Calculated properties

## Ga vacancy near the interface of SiO₂ on the polar faces of GaN, 1.2 Å into the GaN from interface 2 (N-face (000-1) GaN against SiO₂), site bonded to 4 N
HSE06 results
remark: one site in one model; the defect moves or rebonds away from this site; this method missed its lab check
isotropic N-14 hyperfine coupling of the atom with the most spin (charge state -1): 16.6 MHz

## •N≡Ga2Al dangling bond with an added F, near the interface of Si₃N₄ on polar-face Al₀.₂₅Ga₀.₇₅N, distance from interface 2 1.1 Å, within Al₀.₂₅Ga₀.₇₅N, (000-1) N-face in contact with Si₃N₄
HSE06 results
remark: one site in one model; the passivant doesn't stay bonded at the defect; the defect moves or rebonds away from this site; its depth differs with its charge; this method missed its lab check
isotropic N-14 hyperfine coupling of the atom with the most spin (charge state -1): 27.0 MHz